DFT results

Q: What does r²SCAN+rVV10 give for AgTe₂Se in No. 139?
A: The volume-specific absorption cross-section σ_abs/V of a small sphere in H₂O (400–700 nm) is 42 μm²/μm³ and the volume-specific absorption cross-section σ_abs/V of a small sphere in H₂O (700–1350 nm) is 1.2 μm²/μm³.

Task: estimate the r2SCAN meta-GGA result for TaCrGaC in P63mc.
Answer: avg. Bader vol. (Ta) 13.8 Å³, avg. Bader vol. (Cr) 9.8 Å³, avg. Bader vol. (Ga) 18.5 Å³ and avg. Bader vol. (C) 10.7 Å³